DFT results

PbPtSbO$_{6}$ (space group P312) by PBEsol => density of states within about 0.2 eV of the Fermi level 0.338 states/eV per atom, shear modulus (Hill average) 49.85 GPa, Young's modulus (Hill average) 127.2 GPa, elastic constant C11 226.6 GPa, elastic constant C12 108.3 GPa, elastic constant C13 58.26 GPa
Al$_{5}$IrTi (space group P4/mmm) by HSE06 => density of states within about 0.2 eV of the Fermi level 0.302 states/eV per atom, shear modulus (Hill average) 71.61 GPa, Young's modulus (Hill average) 181.2 GPa, elastic constant C11 247.7 GPa, elastic constant C12 55.98 GPa, elastic constant C13 78.11 GPa